Formula	Space group	Case	Functional	Remark	Result
intermetallic Nb6InGa	Pm-3, no. 200	-	v2-sregTM	doubtful: the cell's symmetry or starting geometry may have kept it from a lower structure	density of states within about 0.2 eV of the Fermi energy 1.464 states/eV per atom
Mo2Al3	I4/mmm	-2.4% biaxial strain in the (001) plane	OFR2	-	density of states within about 0.2 eV of the Fermi energy 0.592 states/eV per atom; half-trace of the in-plane stress tensor (compression negative) -5.133 GPa
Ti3Mo2Al	P4/mmm	-	DFT (PBEsol)	-	density of states within about 0.2 eV of the Fermi energy 1.013 states/eV per atom
intermetallic SrPdTl	P-62m, no. 189	-	DFT (PBEsol)	doubtful	density of states within about 0.2 eV of the Fermi energy 0.425 states/eV per atom
intermetallic Ni2Al3	I4/mmm, no. 139	uniaxially strained by +2.4% along [100]	r2SCAN meta-GGA	-	density of states within about 0.2 eV of the Fermi energy 0.248 states/eV per atom; ΔE vs. the undeformed cell 1.518 meV/atom; uniaxial stress (tension positive) 1.696 GPa
V2WSiGe5	P1	-1.2% uniaxial strain along [010]	r2SCAN meta-GGA	-	density of states within about 0.2 eV of the Fermi energy 0.451 states/eV per atom; ΔE vs. the undeformed cell 1.908 meV/atom; uniaxial stress (tension positive) -3.482 GPa
intermetallic Co2Ag3Ir3	Amm2, no. 38	constrained to the Co2Ag3Cu3 lattice	HSE03	-	density of states within about 0.2 eV of the Fermi energy 0.428 states/eV per atom; spin polarization ratio near the Fermi energy -29.88 %; maximum site-projected spin moment 2.310 μ_B
bismuth telluride BiTe	P63/mmc, no. 194	-	DFT (PBEsol)	doubtful	density of states within about 0.2 eV of the Fermi energy 0.540 states/eV per atom
zinc rhodium telluride ZnRhTe	F-43m, no. 216	-	DFT-LDA	-	density of states within about 0.2 eV of the Fermi energy 0.486 states/eV per atom; average electron speed at the Fermi level 6.085 10⁵ m/s
MnFeCo3Ni3	P4mm	+2.4% biaxial strain in the (001) plane	DFT (PBEsol)	-	density of states within about 0.2 eV of the Fermi energy 1.157 states/eV per atom; spin polarization ratio near the Fermi energy -4.80 %; maximum site-projected spin moment 2.662 μ_B; ΔE vs. the undeformed cell 8.474 meV/atom; half-trace of the in-plane stress tensor (compression negative) 5.420 GPa
AuAg6	R-3m	at 5 GPa	OFR2	-	density of states within about 0.2 eV of the Fermi energy 0.268 states/eV per atom
intermetallic Ta3Mn2Ni	Cmmm, no. 65	-	SCAN+rVV10	-	density of states within about 0.2 eV of the Fermi energy 0.804 states/eV per atom
hafnium nickel silicide HfNi2Si2	I4/mmm, no. 139	uniaxially strained by +1% along [110]	SG4	-	density of states within about 0.2 eV of the Fermi energy 0.514 states/eV per atom; ΔE vs. the undeformed cell 0.735 meV/atom; uniaxial stress (tension positive) 1.931 GPa
Ce2O2Cl5	Cmmm	-2.25% biaxial strain in the (010) plane	MS0	-	density of states within about 0.2 eV of the Fermi energy 0.613 states/eV per atom; ΔE vs. the undeformed cell 13.62 meV/atom; half-trace of the in-plane stress tensor (compression negative) -3.653 GPa
Y4Si5Ge	C2/m, no. 12	uniaxially strained by -0.5% along [001]	r2SCAN meta-GGA	-	density of states within about 0.2 eV of the Fermi energy 0.250 states/eV per atom; ΔE vs. the undeformed cell 0.113 meV/atom; uniaxial stress (tension positive) -0.596 GPa
tin lead silicide Sn2PbSi5	Cmm2, no. 35	-	r2SCAN meta-GGA	-	density of states within about 0.2 eV of the Fermi energy 0.047 states/eV per atom
W	-	-	r2SCAN meta-GGA	-	density of states within about 0.2 eV of the Fermi energy 0.394 states/eV per atom; average electron speed at the Fermi level 8.470 10⁵ m/s
WMoO5	Amm2	at 2 GPa	DFT (PBEsol)	-	density of states within about 0.2 eV of the Fermi energy 0.323 states/eV per atom
cobalt nickel silicide CoNi2Si4	R-3m, no. 166	constrained to the PtNi2Si4 lattice	DFT (PBEsol)	-	density of states within about 0.2 eV of the Fermi energy 0.426 states/eV per atom; G_Hill 61.68 GPa; E_VRH 159.5 GPa; C11 194.6 GPa; C12 120.8 GPa; C13 63.53 GPa
VPt2S4Te2	C2/m, no. 12	-	r2SCAN+D3(BJ)	-	density of states within about 0.2 eV of the Fermi energy 0.314 states/eV per atom; maximum site-projected spin moment 1.596 μ_B
intermetallic V3Al	Cmcm, no. 63	-	MS-PBEl	doubtful: the average over energy may be far from the value at the Fermi level itself, and can even change the other way	density of states within about 0.2 eV of the Fermi energy 0.676 states/eV per atom
niobium nickel arsenide Nb2NiAs	P21/m, no. 11	-	HSE06 hybrid DFT	-	density of states within about 0.2 eV of the Fermi energy 0.428 states/eV per atom; G_Hill 101.3 GPa; E_VRH 262.9 GPa; Poisson's ratio (Voigt–Reuss–Hill average) 0.297; polycrystalline longitudinal elastic wave velocity vl 6.331 km s⁻¹; vt (polycrystal) 3.402 km s⁻¹
NpTe	Fm-3m	-	r2SCAN meta-GGA	-	density of states within about 0.2 eV of the Fermi energy 2.474 states/eV per atom; average electron speed at the Fermi level 1.081 10⁵ m/s; spin polarization ratio near the Fermi energy 85.65 %; maximum site-projected spin moment 4.079 μ_B
chromium molybdenum nitride CrMoN2	P4/mmm, no. 123	at p = 6 GPa	r2SCAN meta-GGA	doubtful	density of states within about 0.2 eV of the Fermi energy 0.477 states/eV per atom; average electron speed at the Fermi level 4.610 10⁵ m/s; spin polarization ratio near the Fermi energy -14.96 %; maximum site-projected spin moment 2.648 μ_B